DFT results

transition-state theory on HSE06-D3(BJ) on r²SCAN+rVV10 geometries gives the system of one H atom and an unsupported 1H-WSe₂ monolayer with one vacant Se site in its upper face (remark: not checked against measurements; the highest hop lies on one face, not in the crossing; rough, by a factor of ten or more; no tunnelling) a base-10 log of the rate constant for penetrating the sheet in s⁻¹, from the site reached on landing from above, at 25 °C of -29.8 and a base-10 log of the rate constant for penetrating the sheet in s⁻¹, from the site reached on landing from above, at 400 °C of -5.8.